Computed values

[DFT-r2SCAN] BaSnAs2O8 [C2/m]: high-frequency dielectric constant = 3.05, ionic dielectric constant = 9.34, RI = 1.75, birefringence Δn = 0.034, normal-incidence reflectivity from ε∞ = 0.074, electronic polarisability = 17.7 Å³ per formula unit
[r2SCAN+rVV10] Ba2MgGa2As4 [C2/m], at 300 K: median speed of heat-carrying phonons along the highest-κ direction = 1.5 km/s, median phonon lifetime (heat-carrying modes, κ_max direction) = 4.7 ps